Calculations on an O atom (neighbours Ga at 1.86 Å (which has 4 O), Ga at 1.96 Å (3 O), In at 2.14 Å (6 O); 2.28 Å from the defect) at an O vacancy (charge 0; the missing O was bonded to 3 Ga; nearest metals Ga at 1.2 Å, Ga at 1.7 Å, Ga at 3.0 Å, Zn at 3.1 Å and Ga at 3.5 Å) in amorphous In-Ga-Zn-O (In:Ga:Zn = 1:4:1) with r2SCAN ΔSCF (remark: not checked against measurements; a learned potential made the glass) yield an O 1s core-level shift (CLS) from the mean O binding energy in the pristine film of 0.16 eV.
With r2SCAN ΔSCF on HSE06 geometries, we obtain for an O atom (bonded to 2 Si at 1.61 to 1.64 Å with an angle of 141°; 4.1 Å from the defect's centre; 0.8 Å into the amorphous SiO2 from the Si0.75Ge0.25/SiO2 interface at the channel's lower face) at a Si dangling bond (backed by two Ge and one Si) with added Cl (charge 0; 0.1 Å into the Si0.75Ge0.25 from the Si0.75Ge0.25/SiO2 interface at the channel's lower face) in a stack of HfO$_2$/SiO$_2$/Si$_{0.75}$Ge$_{0.25}$(001) (channel strained to Si) (remark: atoms' shifts narrowly missed their lab check; one small model of the interface; the alloy is an ordered stand-in) an O 1s core-level shift relative to the same atom in the defect-free structure of 0.09 eV.
With r2SCAN ΔSCF, we obtain for an O atom (of a hydroxyl; neighbours Ga at 1.82 Å (which has 4 O), Ga at 1.85 Å (4 O); H at 1.089 Å; 1.09 Å from the defect) at an O vacancy with two H 2.7 and 4.2 Å away (charge +2; as one H on metal and a hydroxyl; the missing O was bonded to 3 Ga; the metals nearest to the vacant site are Ga at 2.0 Å, Ga at 2.1 Å, Ga at 2.4 Å, Ga at 2.8 Å and Ga at 3.4 Å) in amorphous Ga-Zn oxide (Ga:Zn = 5:1) (remark: a learned potential made the glass; without the cell's charged background, about 0.2 eV higher per unit of positive charge) an O 1s core-level shift (CLS) from the mean O binding energy in the pristine film of 0.91 eV.
With HSE06 ΔSCF, we obtain for an O atom (bonded to 2 Si at 1.61 to 1.65 Å with an angle of 153°; 3.2 Å from the defect's centre; 0.4 Å into the amorphous SiO2 from the interface) at interstitial O (charge 0; 0.3 Å into the Si from the interface) in a stack of Si(110)–SiO$_2$ interface (remark: atoms' shifts narrowly missed their lab check; one small model of the interface) a core-level shift (CLS) of O 1s from its mean binding energy inside the pristine (defect-free) amorphous SiO$_2$ of -0.88 eV.
Calculations on an O atom (neighbours Zn at 1.99 Å (which has 4 O), In at 2.11 Å (6 O), In at 2.12 Å (5 O); 3.23 Å from the defect) at an O vacancy (charge 0; the missing O was bonded to 3 In and 1 Zn; nearest metals In at 2.0 Å, In at 2.2 Å, In at 2.5 Å, Zn at 3.3 Å and In at 3.5 Å) in amorphous In-Zn oxide (In:Zn = 5:1) with r2SCAN ΔSCF (remark: not checked against measurements; a learned potential made the glass; it may ionize in a larger cell) yield an O 1s core-level shift (CLS) from the mean O binding energy in the pristine film of -0.09 eV.
Calculations on an O atom (bonded to 2 Al at 1.69 to 1.82 Å and 1 Ga at 1.84 Å; 3.2 Å from the defect's centre; 0.1 Å into the amorphous Al2O3 from the interface) at an O vacancy with added F (charge +1; 0.7 Å into the amorphous Al2O3 from the interface) in a stack of amorphous InGaZnO$_4$ with an amorphous Al$_2$O$_3$ overlayer with HSE06 ΔSCF (remark: atoms' shifts narrowly missed their lab check; one small model of the interface; includes a wider rearrangement of the stack) yield a core-level shift (CLS) of O 1s from its mean binding energy inside the pristine (defect-free) amorphous Al$_2$O$_3$ of 0.17 eV.
Calculations on Si on Y's site next to interstitial H in cubic Y2O3 (Ia-3) (charge +2, on the Y site with 6 O at 2.25 to 2.33 Å, atom: O with 1 H at 0.99 Å, 3 Y at 2.26 to 2.31 Å and 1 O at 2.58 Å, 1.0 Å from the defect) with HSE06 ΔSCF on r2SCAN geometries (remark: such values missed their lab check) yield a binding-energy shift of the O 1s photoemission peak from its position in the defect-free material of 2.59 eV.
With r2SCAN ΔSCF, we obtain for an O atom (of a hydroxyl; neighbours Ga at 1.93 Å (which has 4 O), Ga at 2.03 Å (5 O), In at 2.46 Å (6 O); H at 0.997 Å; 1.0 Å from the defect) at interstitial H (charge +1; as a hydroxyl; nearest metals Ga at 2.5 Å, In at 2.6 Å, Ga at 2.6 Å, Ga at 2.7 Å and In at 2.8 Å) in amorphous indium-gallium oxide (1:5 In:Ga) (remark: a learned potential made the glass; without the cell's charged background, about 0.2 eV higher per unit of positive charge) an O 1s core-level shift (CLS) from the mean O binding energy in the pristine film of 1.87 eV.
With HSE06 ΔSCF on r2SCAN+rVV10 geometries, we obtain for an O atom (in C2H7O3Sn; bonded to C and Sn, and to Zn of the surface; accepting an H bond from O) of the adsorbed product of the step O-Sn(OMe)3* + H2O → O-Sn(OH)(OMe)2* + MeOH (earlier: Sn(OMe)4 monomer binds at O-H and loses OMe as MeOH) on OH-terminated amorphous InGaZnO$_4$ (6.9 OH nm⁻²) (coverage 0.86 per nm²) (remark: not checked against measurements; one small patch, and a learned potential made the glass; the surface is metastable, as it has a lower form; the product may have lower forms) a core-level O 1s binding-energy shift (relative to O bonded to C and Sn in gaseous Sn(OMe)4) of -0.82 eV.
Calculations on an O atom (bonded to 1 Al at 1.95 Å and 3 Hf at 2.15 to 2.25 Å; 4.5 Å from the defect's centre; 1.2 Å into the amorphous HfO2 from the interface) at interstitial H (charge -1; 3.5 Å into the amorphous HfO2 from the interface) in a stack of amorphous HfO2 on amorphous Al2O3 with PBEsol ΔSCF on HSE06 geometries (remark: atoms' shifts narrowly missed their lab check; one small model of the interface; includes a wider rearrangement of the stack) yield an O 1s core-level shift relative to the same atom in the defect-free structure of -0.14 eV, an initial-state term of ΔE$_B$(O 1s) relative to the same atom in the defect-free model of -0.19 eV and a core-hole screening contribution to the O 1s shift with respect to the same atom in the absence of the defect of 0.05 eV.
With HSE06 ΔSCF on r2SCAN geometries, we obtain for a hydroxyl's O at interstitial H (charge -1; with two electrons trapped on metals) in amorphous In-Ga-Zn-O (In:Ga:Zn = 1:2:1) (remark: a learned potential made the glass; without the cell's charged background, about 0.2 eV higher per unit of positive charge; some sites may ionize in a larger cell; most sites include a lasting rearrangement of the glass; most sites are probably less stable than at charge +1) an O 1s ⟨ΔE$_b$⟩ over 33 sites (zero at the mean O binding energy of the film without defects) of 1.01 eV, an O 1s BE shift vs. the defect-free film's O mean (lowest of 33 sites) of -0.14 eV, a ΔBE(O 1s) relative to the O mean in the defect-free film (max of 33 sites) of 2.15 eV, a site-averaged O 1s CLS in 2-fold gallium coordination (4 sites, site BE minus mean O BE in the defect-free film) of 1.62 eV, a site-averaged oxygen 1s core-electron binding energy shift (ΔCEBE) for the 5 sites bonded to 1 gallium and 1 zinc atoms, relative to the oxygen mean in the defect-free film of 0.96 eV and a site-averaged oxygen 1s core-electron binding energy shift (ΔCEBE) for the 5 sites bonded to 2 indium and 1 gallium atoms, relative to the oxygen mean in the defect-free film of 1.20 eV.
Calculations on an O atom (in Cl2MoO2; bonded to Mo, and to Ge of the surface) of reacted MoO2Cl2 (inserted into a surface Ge-Ge bond) on H-covered Ge(100)-p(2×1) with all dimers doubly occupied (one H per dimer Ge) (coverage 0.78 per nm²) with r2SCAN ΔSCF on r2SCAN+rVV10 geometries (remark: not checked against measurements; other products may be lower; less sure, as electrons probably drifted into a level that the hole pulls down) yield an O 1s BE shift (reference: O attached to Mo in MoO$_2$Cl$_2$ vapor) of -2.66 eV and a screening contribution to the O 1s binding energy shift with respect to O bound to Mo in gaseous MoO$_2$Cl$_2$ of -2.13 eV.
With r2SCAN ΔSCF, we obtain for an O atom (neighbours Ga at 1.82 Å (which has 4 O), Ga at 1.94 Å (5 O), Ga at 1.98 Å (6 O); 2.28 Å from the defect) at an O vacancy (charge +2; the missing O was bonded to 3 Ga; nearest metals Ga at 2.1 Å, Ga at 2.1 Å, Ga at 2.2 Å, Ga at 3.1 Å and Ga at 3.1 Å) in a-Ga$_2$O$_3$ (remark: not checked against measurements; a learned potential made the glass; without the cell's charged background, about 0.2 eV higher per unit of positive charge) an O 1s core-level shift (CLS) from the mean O binding energy in the pristine film of 0.75 eV.
Calculations on an O atom (bonded to 4 Hf at 2.10 to 2.24 Å; 3.1 Å from the defect's centre; 2.6 Å into the monoclinic HfO2 from the interface) at an O vacancy (charge +2; 0.8 Å into the monoclinic HfO2 from the interface) in a stack of m-phase HfO$_2$(001) on an amorphous SiO$_2$ layer with HSE06 ΔSCF (remark: atoms' shifts narrowly missed their lab check; one small model of the interface) yield an O 1s CLS vs. the average BE in the defect-free m-HfO$_2$ interior of 0.89 eV.
Calculations on an O atom (bonded to 2 Ta at 1.87 to 1.92 Å with an angle of 157°; 3.4 Å from the defect's centre; 5.2 Å into the amorphous Ta2O5 from the electrode's outer plane) at N on O's site (2.0 Å into the amorphous Ta2O5 from the electrode's outer plane) in a stack of TiN(001)/a-Ta$_2$O$_5$/TiN(001) MIM structure with 5.2 added oxygen atoms per nm² with PBEsol ΔSCF on r2SCAN geometries (remark: atoms' shifts narrowly missed their lab check; one small model of the interface; the shift's zero is unsure by a few tenths of an eV) yield an O 1s XPS peak shift toward higher binding energy relative to the mean line of defect-free a-Ta$_2$O$_5$ at 3–5.5 Å from the metal of -0.16 eV, an initial-state binding-energy shift ΔE$_{init}$ of O 1s w.r.t. the site average in pristine a-Ta$_2$O$_5$ at a distance of 3 to 5.5 Å from the metal of -0.18 eV and an O 1s ΔBE, final-state part (ref. mean line 3–5.5 Å from the metal in defect-free a-Ta$_2$O$_5$) of 0.02 eV.
Calculations on Mg on In's site next to Mo on In's site in bixbyite In2O3 (Ia-3) (charge +2, on the In site with 6 O at 2.18 Å and the In site with 6 O at 2.13 to 2.23 Å, atom: O with 1 Mo at 1.82 Å and 2 In at 2.33 to 2.43 Å, 1.8 Å from the defect) with HSE06 ΔSCF on r2SCAN geometries (remark: such values missed their lab check) yield a binding-energy shift of the O 1s photoemission peak from its position in the defect-free material of 1.64 eV.